r2SCAN+rVV10 gives Sc2Te2Se (R-3m, rhombohedral) a net spin moment of 0.0 μB per atom.